According to PBEsol, the (110) CsCl-type AlFe surface (4.0 Å slab) has an average distance from each atom to its closest neighbor of 2.536 Å, a height difference between the highest and lowest nuclei in the film of 2.775 Å and a minimum nearest-neighbour distance of 2.518 Å.
At the PET-OMat-S (machine-learned potential) level, GdCl₃ (No. 176) shows a ΔHf of -2.46 eV per atom. As measured, GdCl3 (P63/m) has a formation enthalpy of -245.5 kcal/mol (298 K).
According to PBE, Sn₂Pb₆Se₅S₃ (No. 6) (remark: doubtful: it includes the strain energy of another functional's geometry) has a ΔHf of -0.51 eV per atom.
According to MACE-MPA-0 (machine-learned potential), the (001) surface of LaNbO4 (I41/a) (8.8 Å film) has an E_surf of 0.69 J/m².
According to PBE, the (112̄0) AuCoAs₂ surface (No. 164) (7.7 Å slab) has an E_surf of 0.65 J/m².
At the PBE+D3(BJ) level, a free-standing 2D crystal of Ge₃Si₃P₄As₂ (No. 8) (2L) shows an energy of cleavage of 0.45 J/m².
According to PBE, Al₁₂Sb₃PAs₈ (No. 8) has a direction-averaged hole mass mh (harmonic mean) of 0.229 mₑ and an energy of mixing ΔE_mix (reference states: Al₃PAs₂ and Al₃SbAs₂, both in space group Imm2) of 6.485 meV per atom.
According to PBEsol, the (010) Y₂Sc₃N₅ surface (No. 71) (4.7 Å slab) has an E_vac − E_VBM of 3.11 eV.
At the r2SCAN level, the point defect Nᵢ⁰ in face-centered cubic Ir (27-site supercell, all Δμ = 0 relative to the elemental phases) (remark: doubtful: it includes the strain energy of another functional's geometry) shows an E_form of 3.36 eV.
At the SCAN level, a neutral Y vacancy in LiYGa4 (P-6m2) (36-atom cell) shows a density of states N(E) averaged over approximately EF ± 0.4 eV of 0.206 states/eV per atom.
According to PBEsol, the (101̄0) TaSiC₂ surface (No. 186) (5.5 Å slab) has an E_surf of 1.90 J/m².
According to HSE06@PBE, a (001) thin film of GeO₂ (thickness ~7 Å, Hf replacing the outermost Ge atoms) has an electron affinity of 2.12 eV.
At the HSE06@PBE level, the (010) ordered Al₀.₂₅Ga₀.₇₅As surface (No. 8) (7.9 Å slab) shows an E_vac − E_VBM of 5.62 eV.
According to r²SCAN+rVV10, a free-standing 2D crystal of Sb₂Te₃ (No. 166) (3L) has an E_vac − E_VBM of 4.62 eV.
According to MACE-MPA-0 (machine-learned potential), the point defect In_Sn in ordered Sn₀.₂₅Si₀.₂₅Ge₀.₅ (No. 156) (on 1 of 9 sublattice sites) has an energy of substitution of 0.27 eV.
According to r2SCAN, the point defect Bi_Ge (site 1 of 6) in Ge₆Si (No. 2) (on 1 of 24 sublattice sites) (remark: doubtful: it includes the strain energy of another functional's geometry) has an energy of substitution of 1.48 eV.